Simulation summary

PBEsol predicts that Fe$_3$AlH (Pm-3m) (-0.8% uniaxial strain along [110]) has a density of electronic states g(E) within roughly 0.2 eV on either side of the Fermi level of 0.716 states/eV per atom, a spin polarization P close to the Fermi level of -83.45 %, a largest single-site spin moment (m$_{max}$) of 1.873 μB, an elastic strain energy of 0.378 meV per atom and a σ (uniaxial, tension positive) of -1.661 GPa.